## Se-doped AlP (F-43m, 6.25% of P sites substituted, 1.5×10²¹ cm⁻³), periodic charge-neutral doping, pristine r2SCAN lattice constants, SOC not included
LAK on r2SCAN geometries results
remark: not checked against measurements
scattering potential of the dopant for conduction electrons (product of cell volume and r.m.s. matrix element, wave vector change 1.15 Å⁻¹, 0.00 eV from the band edge): 66 eV Å³

## anatase TiO₂ (I41/amd) doped with Sb on 6.25% of the Ti sites (1.8×10²¹ cm⁻³), periodic charge-neutral doping, pristine r2SCAN lattice constants, SOC not included
TASK on r2SCAN geometries results
remark: not checked against measurements
scattering potential of the dopant for conduction electrons (product of cell volume and r.m.s. matrix element, wave vector change 0.66 Å⁻¹, 0.12 eV from the band edge): 37 eV Å³

## MgZnO₂ in space group Pmc2₁ doped to 1.3×10²¹ cm⁻³ with H on the O sublattice (3.12% of sites), ordered alloy, periodic array of neutral dopants, site beside 2 Mg and 2 Zn, at the undoped r2SCAN lattice, site symmetry m, no spin-orbit coupling
TASK on r2SCAN geometries results
remark: not checked against measurements; another form is close in energy, and other methods may prefer it
scattering potential of the dopant for conduction electrons (product of cell volume and r.m.s. matrix element, wave vector change 0.74 Å⁻¹, 1.26 eV from the band edge): 200 eV Å³

## Zn₂SnO₄ (P₄₁₂₂) with Ce at 3.12% of the Zn positions and a dopant density of 7.7×10^20 cm^-3, ordered neutral dopants, site CN = 4 (O neighbors), undoped-host lattice (r2SCAN), w/o SOC
LAK on r2SCAN geometries results
remark: not checked against measurements; the relaxation didn't fully converge
scattering potential of the dopant for conduction electrons (product of cell volume and r.m.s. matrix element, wave vector change 0.63 Å⁻¹, 1.11 eV from the band edge): 44 eV Å³

## GaSb (F-43m) with Si replacing 3.12% of the Ga atoms (5.5×10²⁰ cm⁻³), non-SOC calculation, ordered array of charge-neutral dopants, undoped r2SCAN+rVV10 cell parameters
LAK on r2SCAN geometries results
remark: not checked against measurements
scattering potential of the dopant for conduction electrons (product of cell volume and r.m.s. matrix element, wave vector change 0.89 Å⁻¹, 0.14 eV from the band edge): 94 eV Å³

## cubic SrTiO₃ (Pm-3m) doped with Hf on 12.5% of the Ti sites (2.1×10²¹ cm⁻³), periodic charge-neutral doping, pristine r2SCAN lattice constants, SOC not included
TASK on r2SCAN geometries results
remark: not checked against measurements; forms that distort the whole host were lower
scattering potential of the dopant for conduction electrons (product of cell volume and r.m.s. matrix element, wave vector change 0.80 Å⁻¹, 0.09 eV from the band edge): 87 eV Å³

## Cl-doped ZnSe (F-43m, 6.25% of Se sites substituted, 1.4×10²¹ cm⁻³), periodic charge-neutral doping, pristine r2SCAN lattice constants, SOC not included
LAK on r2SCAN geometries results
remark: not checked against measurements
scattering potential of the dopant for conduction electrons (product of cell volume and r.m.s. matrix element, wave vector change 1.11 Å⁻¹, 1.25 eV from the band edge): 52 eV Å³

## anatase TiO2 (I41/amd) with Hf on 6.25% of the Ti sites (1.8×10²¹ cm⁻³), periodic array of neutral dopants, at the undoped r2SCAN lattice, no spin-orbit coupling
r²SCAN results
remark: not checked against measurements
scattering potential of the dopant for conduction electrons (product of cell volume and r.m.s. matrix element, wave vector change 0.66 Å⁻¹, 0.12 eV from the band edge): 38 eV Å³

## ZnTe (F-43m) with I replacing 1.56% of the Te atoms (2.8×10²⁰ cm⁻³), non-SOC calculation, ordered array of charge-neutral dopants, undoped r2SCAN+rVV10 cell parameters
r²SCAN results
remark: not checked against measurements
scattering potential of the dopant for conduction electrons (product of cell volume and r.m.s. matrix element, wave vector change 0.90 Å⁻¹, 0.42 eV from the band edge): 100 eV Å³

## CdTe (F-43m) with I replacing 1.56% of the Te atoms (2.3×10²⁰ cm⁻³), non-SOC calculation, ordered array of charge-neutral dopants, undoped r2SCAN+rVV10 cell parameters
LAK on r2SCAN geometries results
remark: not checked against measurements
scattering potential of the dopant for conduction electrons (product of cell volume and r.m.s. matrix element, wave vector change 0.42 Å⁻¹, 0.82 eV from the band edge): 76 eV Å³

## SnO₂ (P42/mnm) with a substitutional iodine concentration of 1.7×10²¹ cm⁻³ (3.12% of the oxygen positions), neutral dopant superlattice, lattice fixed at the undoped r2SCAN value, C_s site, without SOC
HSE06 on r2SCAN geometries results
remark: not checked against measurements; the host is distorted throughout the cell; another form is close in energy, and other methods may prefer it
scattering potential of the dopant for conduction electrons (product of cell volume and r.m.s. matrix element, wave vector change 0.82 Å⁻¹, 1.90 eV from the band edge): 43 eV Å³

## hexagonal MoSe₂ (2H, P63/mmc) with 6.25% O occupancy of the Se site (2.0×10²¹ O atoms/cm³), layered bulk, neutral dopants in a periodic supercell, undoped r2SCAN+rVV10 lattice parameters, without SOC
HSE06 on r2SCAN+rVV10 geometries results
remark: not checked against measurements
scattering potential of the dopant for conduction electrons (product of cell volume and r.m.s. matrix element, wave vector change 1.10 Å⁻¹, 0.03 eV from the band edge): 30 eV Å³

## 2H-WS₂ (P63/mmc) substitutionally doped with chlorine to 3.7×10²⁰ cm⁻³ (1% of the sulfur sites), bulk layered crystal, periodic neutral dopants, undoped r2SCAN+rVV10 lattice, site symmetry m, no SOC
r2SCAN on r2SCAN+rVV10 geometries results
remark: not checked against measurements; another form is close in energy, and other methods may prefer it
scattering potential of the dopant for conduction electrons (product of cell volume and r.m.s. matrix element, wave vector change 0.79 Å⁻¹, 0.02 eV from the band edge): 48 eV Å³